Calculated properties

We ran r²SCAN on B6N5P in Amm2 and found that its calculated smallest direct gap is 1.188 eV. We ran PBEsol on hexagonal zinc telluride in P63mc (2 GPa) and found that its static permittivity is 11. Experimentally, ZnTe (sphalerite, F-43m) at ambient pressure has a static permittivity of 9.67. We ran PET-MAD-S 1.6 (machine-learned potential) on ZrVSi2 in Pmmm and found that its shear modulus (Hill average) is 61.80 GPa, its Young's modulus (Hill average) is 159.9 GPa, its Poisson's ratio (Hill average) is 0.294, its longitudinal speed of sound in a polycrystal is 6.321 km/s, its transverse speed of sound in a polycrystal is 3.415 km/s and its elastic Debye temperature is 454.8 K. When Zn2STe in P3m1 (1 GPa) is calculated with PET-MAD-S 1.6 (machine-learned potential) (remark: without LO-TO splitting), the top optical phonon is 298 cm-1. We ran PBE0@PBE on SnSiO4 in P21 and found that its calculated smallest direct gap is 5.576 eV. When Al4PAs2Sb in Cm is calculated with PET-OMAD-S (machine-learned potential), the elastic Debye temperature is 354.5 K. When GaAlSb2 in Cm (+1.6% [001] uniaxial strain) is calculated with LDA (remark: doubtful: the gap is so narrow that the bands may be inverted), the mean electron mass is 0.07 m_e. When an isolated sheet of germanium phosphide (GeP) (strained -2.4% along both in-plane axes) is calculated with PBEsol, the energy relative to the unstrained cell is 11.83 meV/atom and the mean in-plane stress, positive in tension is -2.568 N/m.